Calculated properties

Task: estimate the transition-state theory on optB88-vdW//r2SCAN+rVV10 (no better than guessing on published processes) result for the initial uptake of tetrakis(dimethylamido)titanium with no inhibitor on pristine Ru(0001) compared to a-TiO₂ with a surface OH density of 4.1 per nm² (precursor partial pressure 10 Pa) (remark: r2SCAN+rVV10 missed its lab check on sticking probabilities; first steps on ideal surfaces, not a film's selectivity; one patch of a glass that a learned potential made; this approach missed its lab check on selectivity; uptake on Ru(0001) may be too high; uptake on TiO2 may be too high).
Answer: log10 of the Ru(0001)/TiO₂ uptake rate ratio at 150 °C 0.0, log10 of the Ru(0001)/TiO₂ uptake rate ratio at 250 °C 0.0 and log10 of the Ru(0001)/TiO₂ uptake rate ratio at 350 °C 0.0

Task: estimate the DFT (r2SCAN) result for O-site N (N(O)) in monoclinic hafnia (space group P2₁/c, #14) (O site with Hf coordination number 3 and average bond distance 2.08 Å, supercell moment 0 μB for charge +1, 1 μB for charge 0) (remark: one charge is never the lowest (negative U); this method missed its lab check).
Answer: (+1/0) level relative to the valence band maximum 0.79 eV and donor ionization energy (+1/0) 3.79 eV

Q: What does binary-encounter-Bethe (BEB) theory on Hartree-Fock orbitals with an ωB97M-V threshold give for gaseous Ir(C4H6) (name: (butadiene)iridium) (remark: not checked against measurements; Hartree-Fock's electronic state may differ from DFT's)?
A: The electron-impact TICS at 8 eV is 0.405 Å², the electron-impact TICS at 10 eV is 0.931 Å², the electron-impact TICS at 12 eV is 1.99 Å², the electron-impact TICS at 15 eV is 3.89 Å², the electron-impact TICS at 20 eV is 7.23 Å² and the electron-impact TICS at 30 eV is 11.9 Å².

Task: estimate the DFT (r2SCAN) result for sulfur substituted for silicon at the (103)[010] symmetrical tilt grain boundary in C11b-structured MoSi₂ (one segregated atom for every 0.99 nm² of boundary) (remark: not checked against measurements).
Answer: change in ideal work of separation per segregant atom, Rice-Wang thermodynamic model, segregant at its most favourable site on either fracture surface (negative if embrittling) -2.62 eV, change in work of separation per unit area (solute at its most stable site on either fracture surface) -0.42 J/m² and free-surface segregation energy ΔE_seg^FS in MoSi₂, relative to the solute on a substitutional bulk site, for the most stable site on either fracture surface (negative = segregation favored) -3.04 eV

Task: estimate the r2SCAN+rVV10 result for a coherent epitaxial Au film on Zr(0001).
Answer: ε = (a_∥ − a_0)/a_0, with a_0 from the film's own fcc (111) 11.5 %

Task: estimate the PW6B95-D3(BJ)//ωB97X-D3(BJ) result for the product complex of the gas-phase ligand exchange Pt(MeCp)(CH3)3 + AlH3 → PtH(MeCp)(CH3)2 + AlH2(CH3) (multiplicity: singlet) (remark: not checked against measurements).
Answer: H_rel (298 K, separated reactants as zero) -117.0 kJ/mol

Task: estimate the rev-vdW-DF2//r2SCAN+rVV10 result for the etch step (*O)SiF3 + HF(g) + HF(g) → *OH + HF(g) + SiF4(g) (HF breaking the last Si-O back bond, with a second HF as the proton's relay; once the site has reacted with 2 HF) on α-cristobalite SiO2(101) with 4.9 F per nm² (1.63 nm² cell) (remark: not checked against measurements).
Answer: ΣE(isolated products) − ΣE(isolated reactants) -0.13 eV, reaction energy ΔE at the most favourable site found (isolated reactants to isolated products) -0.19 eV, reaction energy ΔE_r (free reactants to adsorbed products, desorption excluded) -0.65 eV and energy to remove the two co-adsorbed product molecules to the gas phase 0.52 eV

Q: What does r2SCAN+rVV10//rev-vdW-DF2 give for CH₃OH* → CH₂OH* + H* on Mo(110) precovered with 10.7 F/nm² (simulation cell of 1.12 nm² in the surface plane) (remark: the same calculation in rev-vdW-DF2 missed its lab check on clean surfaces' barriers; the layer rearranges into a higher form than its reference, and a lower one may exist; the layer has a lower arrangement that the search missed; the barrier may be too high, as the path starts above the reactants' lowest state; counts from the reactant's rearranged layer; the top may be too high, as its layer is in a higher form than the reactant's)?
A: The reverse E_a relative to isolated adsorbed products is 0.99 eV.

Q: What does LC-ωPBE give for a Si dangling bond (backed by one Ge, one O and one Si) near the interface of HfO2/SiO2 on Si0.75Ge0.25(001) strained to Si (0.6 Å into the Si0.75Ge0.25 from interface 1, the upper (001) face of Si0.75Ge0.25 against SiO2, total charge 0, reaction: Si• + H2S → Si-SH + H) (remark: one path at one site in one model; the released atom ends up bonded, not free; an end point may not be fully relaxed; more than one step, with one saddle converged; not checked against measurements)?
A: The relative energy of the transition state (zero: separated neutral dangling bond and H₂S gas molecule) is 1.49 eV.

Q: What does HSE06 on r2SCAN geometries give for a Zn atom (neighbours O at 1.92, 1.95, 1.96 and 2.03 Å; nearest metal Zn at 2.87 Å; 4.13 Å from the defect) at an O vacancy (charge +1; the missing O was bonded to 1 In and 2 Zn; nearest metals Zn at 1.5 Å, In at 2.0 Å, Zn at 2.6 Å, Zn at 3.3 Å and Zn at 3.4 Å) in a-InGaZnO (In:Ga:Zn = 2:1:3) (remark: not checked against measurements; a learned potential made the glass; it may ionize in a larger cell; the isotropic part lacks core polarization; this form is never the stable one in HSE06)?
A: The ⁶⁷Zn Fermi contact coupling constant is 28.4 MHz, the smallest-magnitude principal component of the zinc-67 hyperfine interaction is 26.4 MHz, the principal ⁶⁷Zn hyperfine coupling constant of intermediate magnitude is 27.2 MHz and the ⁶⁷Zn hyperfine tensor eigenvalue of greatest magnitude is 31.5 MHz.

Q: What does rev-vdW-DF2//r2SCAN+rVV10 give for the etch step (*Si)GeBr3 + HF(g) → *SiH + GeBr3F(g) (HF breaking the last Ge-Si back bond) on H-terminated Si(111) with one H per top-layer Si atom (lateral cell area of 1.15 nm²) (remark: not checked against measurements)?
A: The ΔE_ads before reaction (negative if bound) is -0.24 eV, the energy change of reaction, separated reactants to products after desorption is 0.38 eV, the energy of the adsorbed products relative to the separated reactants, before desorption is 0.11 eV and the product desorption energy is 0.27 eV.

Q: What does r2SCAN+rVV10//rev-vdW-DF2 give for the surface dissociation step AlH₂F* + * → AlH₂* + F* on Al/Ni-terminated NiAl(110) (remark: this method puts whole depositions too far uphill)?
A: The reaction energy with each species adsorbed separately is 0.91 eV.